{"formula": "tetragonal Fe4AlSi3", "sg": "#123", "case": "(100) in-plane biaxial strain of -2.4%, no out-of-plane cell relaxation", "xc": "r2SCAN meta-GGA", "mean nearest-neighbour (NN) spacing [Å]": 2.314, "distance from aluminum to the closest atom in its first coordination shell [Å]": 2.345, "first-shell Al bond distance (max.) [Å]": 2.380}
{"formula": "trigonal Ba3HfMn2O9", "sg": "#164", "case": "[0001]–[11-20] shear strain: +4.5%", "xc": "r2SCAN meta-GGA", "mean nearest-neighbour (NN) spacing [Å]": 2.095, "distance from barium to the closest atom in its first coordination shell [Å]": 2.702, "first-shell Ba bond distance (max.) [Å]": 2.932}
{"formula": "orthorhombic SrCaPd2O6", "sg": "#38", "case": "uniaxial [010] strain of -2.4%, laterally clamped", "xc": "r2SCAN meta-GGA", "mean nearest-neighbour (NN) spacing [Å]": 2.081, "distance from palladium to the closest atom in its first coordination shell [Å]": 1.989, "first-shell Pd bond distance (max.) [Å]": 2.035}
{"formula": "orthorhombic V2Sn", "sg": "#63", "case": "at the lattice parameters of V2Al", "xc": "r2SCAN meta-GGA", "mean nearest-neighbour (NN) spacing [Å]": 2.524, "average distance from the Sn site to its 14 nearest neighbors [Å]": 2.811}
{"formula": "Sr2AuZn", "sg": "P21/m", "case": "on the lattice of Sr2RhZn", "xc": "r2SCAN meta-GGA", "mean nearest-neighbour (NN) spacing [Å]": 2.934, "average distance from the Au site to its 2 nearest neighbors [Å]": 2.638}
{"formula": "trigonal Ge2Cd2SeTe3", "sg": "#156", "case": "at the lattice parameters of Ge2Zn2SeTe3", "xc": "r2SCAN+rVV10", "mean nearest-neighbour (NN) spacing [Å]": 2.733, "average distance from the Cd site to its 3 nearest neighbors [Å]": 2.686}
{"formula": "alpha-Si3N4", "case": "[0001]–[11-20] shear strain: +1.8%", "xc": "HSE06 hybrid DFT", "mean nearest-neighbour (NN) spacing [Å]": 1.724, "distance from silicon to the closest atom in its first coordination shell [Å]": 1.713, "first-shell Si bond distance (max.) [Å]": 1.750}
{"formula": "rhombohedral Tl4MnSnF12", "sg": "#166", "case": "(0001) in-plane biaxial strain of +1%, no out-of-plane cell relaxation", "xc": "r2SCAN meta-GGA", "mean nearest-neighbour (NN) spacing [Å]": 2.145, "distance from thallium to the closest atom in its first coordination shell [Å]": 2.991, "first-shell Tl bond distance (max.) [Å]": 3.101}
{"formula": "trigonal NaCuBrI", "sg": "#156", "case": "at the lattice parameters of AgCuBrI", "xc": "r2SCAN meta-GGA", "mean nearest-neighbour (NN) spacing [Å]": 2.544, "average distance from the Na site to its 4 nearest neighbors [Å]": 2.755}
{"formula": "monoclinic Ca2IrAlO6", "sg": "#12", "case": "at the lattice parameters of Ca2IrGaO6", "xc": "r2SCAN meta-GGA", "mean nearest-neighbour (NN) spacing [Å]": 2.018, "average distance from the Al site to its 6 nearest neighbors [Å]": 1.923}
{"formula": "monoclinic Os2Ir", "sg": "#12", "case": "at the lattice parameters of Fe2Ir", "xc": "DFT (PBEsol)", "mean nearest-neighbour (NN) spacing [Å]": 2.452, "average distance from the Os site to its 13 nearest neighbors [Å]": 2.637}
{"formula": "tetragonal CaGe4O4", "sg": "#141", "xc": "HSE06 hybrid DFT", "remark": "doubtful: two programs disagree under PBEsol", "mean nearest-neighbour (NN) spacing [Å]": 1.823, "a-axis lattice constant [Å]": 7.409, "unit cell dimension c [Å]": 15.32, "mean distance between the Ge site and its first-shell neighbors [Å]": 1.810}
{"formula": "Co5Cu2Ti7", "sg": "P4/mmm", "case": "on the lattice of Co5Cu2Al7", "xc": "DFT (PBEsol)", "mean nearest-neighbour (NN) spacing [Å]": 2.464, "mean distance between the Ti site and its first-shell neighbors [Å]": 2.571}
{"formula": "orthorhombic Ba4Ga3Pb", "sg": "#25", "case": "at the lattice parameters of Ba4Ga3Ge", "xc": "r2SCAN meta-GGA", "mean nearest-neighbour (NN) spacing [Å]": 3.085, "average distance from the Pb site to its 2 nearest neighbors [Å]": 2.814}
{"formula": "monoclinic MgAg2MnO4", "sg": "#10", "case": "(001) in-plane biaxial strain of -2.25%, no out-of-plane cell relaxation", "xc": "HSE06 hybrid DFT", "mean nearest-neighbour (NN) spacing [Å]": 1.946, "distance from silver to the closest atom in its first coordination shell [Å]": 2.060, "first-shell Ag bond distance (max.) [Å]": 2.078}
{"formula": "trigonal Nb2Ta3Mo4", "sg": "#164", "case": "at the lattice parameters of Nb2W3Mo4", "xc": "r2SCAN meta-GGA", "mean nearest-neighbour (NN) spacing [Å]": 2.718, "mean distance between the Ta site and its first-shell neighbors [Å]": 2.908}